MACE-MPA-0 (machine-learned potential) gives Al4P2BiSb in Pmm2 (+1.2% uniaxial strain along [010]) (remark: without LO-TO splitting) a top optical phonon of 357 cm-1.
LDA predicts that ordered HfS1.25Se0.25Te0.5 in P3m1 has a density of states within about 0.4 eV of the Fermi level of 0.405 states/eV per atom.
r2SCAN predicts that CoFeAs2O8 in C2 has a net moment of 0.00 μB/atom.
PET-MAD-S 1.6 (machine-learned potential) predicts that double perovskite LiSr2ReO6 in Fm-3m has a volume of 12.1 Å³/atom.
LDA predicts that Ga2CdAs2 in Cmmm has a lattice constant a of 3.738 Å, a lattice constant b of 19.25 Å, a lattice constant c of 2.709 Å, a density of 6.842 g/cm³ and a mean distance to the nearest neighbour of 2.620 Å.
AM05 predicts that a sheet of InGaSeTe (remark: doubtful) has an electron affinity of 4.35 eV.
MACE-MPA-0 (machine-learned potential) gives CoRhRu2 in P2/m (+3.38% shear strain between [100] and [010]) an energy relative to the unstrained cell of 7.835 meV/atom and a shear stress of 5.507 GPa.
WC gives InAgNi in P63/mmc (on the lattice of NiCuIn) a density of states within about 0.2 eV of the Fermi level of 0.450 states/eV per atom and a largest spin moment on one atom of 0.000 μB.
PBEsol gives spinel Sn3N4 in Fd-3m (remark: doubtful) a hole mass (harmonic mean over directions) of 0.793 m_e.
PBEsol predicts that Al2CuAg in P4mm (+3% uniaxial strain along [100], other dimensions held) has a density of states within about 0.2 eV of the Fermi level of 0.378 states/eV per atom and a uniaxial stress, positive in tension of 3.955 GPa.
HSE03 predicts that fluorite-type SrF2 has a computed band gap of 8.83 eV.
PBEsol+D3(BJ) predicts that SnSi4C5 in Cm (remark: doubtful: it includes the strain energy of another functional's geometry) has an energy of formation of -0.06 eV/atom.
PBE gives an isolated sheet of WTe2 (-0.75% biaxial strain in its plane) a mean electron mass of 0.32 m_e.
PET-MAD-S 1.6 (machine-learned potential) predicts that MgPb4SSe4 in I4mm has an energy of formation of -0.80 eV/atom.
vdW-DF-C09 gives ScBiO3 in R3c an energy of formation of -2.64 eV/atom.
PBEsol predicts that CrTi2N3 in Immm has a longest distance from Cr to its first shell of neighbours of 2.088 Å.
HSE06 predicts that CuScSTe in Pmm2 (-2% uniaxial strain along [001]) (remark: doubtful: the gap is so narrow that the bands may be crossed or inverted) has a computed smallest direct gap of 0.446 eV.
WC gives CsCl-type AgLi (remark: doubtful: it includes the strain energy of another functional's geometry) an energy of formation of -0.18 eV/atom.
In experiments on CoSi (FeSi type, P213), the formation enthalpy is -24 kcal/mol. PBEsol predicts that CsCl-type CoSi has an energy of formation of -0.53 eV/atom.
r2SCAN+rVV10 predicts that W2SeTe3 in P-3m1 (P-3m1 order with 20% unlike pairs) has an energy of formation of -0.19 eV/atom.
PBE predicts that Pb2TiSnO6 in Pmm2 (+1% biaxial strain in the (010) plane) has a volume of 14.0 Å³/atom.
In the lab, unstrained SnPtMn (C1b, F-43m) shows a saturation moment per atom of 1.17 μB. PBEsol predicts that half-Heusler SnPtMn (-1% biaxial strain in the (111) plane) has a net moment of 1.16 μB/atom.
PBE gives NiCoMo2P2 in P-62m (at 1.5 GPa) a computed band gap of 0.00 eV.
PBEsol predicts that fluorite-type CoSi2 in Fm-3m (+1.6% biaxial strain in the (001) plane) (remark: without LO-TO splitting) has a top optical phonon of 358 cm-1.